First-principles data

With LAK on r²SCAN geometries, we obtain for a Ga atom (neighbours O at 1.77, 1.78 and 1.80 Å; nearest metal Zn at 3.19 Å; 2.34 Å from the defect) at an O vacancy (charge +1; the missing O was bonded to 3 Ga and 1 Zn; nearest metals Ga at 1.7 Å, Ga at 1.9 Å, Ga at 2.3 Å, Zn at 2.4 Å and Ga at 3.1 Å) in gallium zinc oxide (amorphous, 1 Ga per 2 Zn) (remark: not checked against measurements; a learned potential made the glass; the isotropic part lacks core polarization; this form is never the stable one in HSE06) an isotropic hyperfine parameter for ⁶⁹Ga of -29.0 MHz, a smallest-magnitude principal value of the ⁶⁹Ga hyperfine tensor of -24.6 MHz, an intermediate-magnitude principal value of the ⁶⁹Ga hyperfine tensor of -30.6 MHz and a largest-magnitude principal value of the ⁶⁹Ga hyperfine tensor of -31.9 MHz.